Calculated properties

Compound & Space group & Functional & Result \\
\hline
Zn$_{3}$Ni$_{2}$Ca & No. 191 & r²SCAN & crystal density 6.36 g/cm³; ΔE vs. competing phases -37 meV atom⁻¹; crystal binding energy relative to isolated atoms 2.94 eV atom⁻¹; DOS at the Fermi level 0.50 per eV per atom \\
AgIn2SbTe2 & I-4m2 & r²SCAN+rVV10 & crystal density 5.84 g/cm³; ΔE vs. competing phases 17 meV atom⁻¹; crystal binding energy relative to isolated atoms 2.99 eV atom⁻¹ \\
Zn$_{2}$SrAs$_{2}$ & No. 164 & r²SCAN+rVV10 & crystal density 5.54 g/cm³; ΔE vs. competing phases -91 meV atom⁻¹; crystal binding energy relative to isolated atoms 3.10 eV atom⁻¹ \\
chalcopyrite MgGeSb$_{2}$ & - & r²SCAN & crystal density 4.50 g/cm³; ΔE vs. competing phases 76 meV atom⁻¹; crystal binding energy relative to isolated atoms 2.81 eV atom⁻¹ \\
NiTh$_{3}$ & No. 63 & r²SCAN+rVV10 & crystal density 11.84 g/cm³; ΔE vs. competing phases -7 meV atom⁻¹; crystal binding energy relative to isolated atoms 6.21 eV atom⁻¹; DOS at the Fermi level 0.95 per eV per atom \\
Zr4SiC2 & Cmcm & r²SCAN+rVV10 & crystal density 6.15 g/cm³; ΔE vs. competing phases 59 meV atom⁻¹; crystal binding energy relative to isolated atoms 7.22 eV atom⁻¹; DOS at the Fermi level 0.44 per eV per atom \\
InZnAc$_{2}$ & No. 225 & r²SCAN & crystal density 8.05 g/cm³; ΔE vs. competing phases 40 meV atom⁻¹; crystal binding energy relative to isolated atoms 3.13 eV atom⁻¹; DOS at the Fermi level 0.91 per eV per atom \\
La$_{2}$P$_{4}$O$_{13}$ & No. 20 & r²SCAN & crystal density 3.44 g/cm³; ΔE vs. competing phases 20 meV atom⁻¹; crystal binding energy relative to isolated atoms 5.96 eV atom⁻¹ \\
Mn$_{2}$CaP$_{2}$ & No. 139 & r²SCAN & crystal density 3.85 g/cm³; ΔE vs. competing phases 68 meV atom⁻¹; crystal binding energy relative to isolated atoms 3.98 eV atom⁻¹ \\
Al$_{2}$GeTe & No. 122 & r²SCAN+rVV10 & crystal density 3.98 g/cm³; ΔE vs. competing phases 0 meV atom⁻¹; crystal binding energy relative to isolated atoms 3.76 eV atom⁻¹ \\
IrErP & No. 62 & r²SCAN & crystal density 13.03 g/cm³; ΔE vs. competing phases 86 meV atom⁻¹; DOS at the Fermi level 0.43 per eV per atom \\
Li32Ta31SiO64 & Cm & r²SCAN & crystal density 9.41 g/cm³; ΔE vs. competing phases 43 meV atom⁻¹; crystal binding energy relative to isolated atoms 6.33 eV atom⁻¹ \\
InBi$_{2}$S$_{4}$I & No. 12 & r²SCAN+rVV10 & crystal density 6.18 g/cm³; ΔE vs. competing phases 13 meV atom⁻¹; crystal binding energy relative to isolated atoms 3.25 eV atom⁻¹ \\
Bi$_{4}$Pd$_{3}$Ce$_{3}$ & No. 220 & r²SCAN+rVV10 & crystal density 10.34 g/cm³; ΔE vs. competing phases 12 meV atom⁻¹; crystal binding energy relative to isolated atoms 4.54 eV atom⁻¹; DOS at the Fermi level 0.86 per eV per atom \\
TaY$_{15}$Si$_{16}$ & No. 35 & r²SCAN & crystal density 4.81 g/cm³; ΔE vs. competing phases 43 meV atom⁻¹; crystal binding energy relative to isolated atoms 5.36 eV atom⁻¹; DOS at the Fermi level 0.48 per eV per atom \\
Pt$_{2}$MgTb$_{2}$ & No. 127 & r²SCAN & crystal density 11.03 g/cm³; ΔE vs. competing phases 37 meV atom⁻¹; DOS at the Fermi level 0.66 per eV per atom \\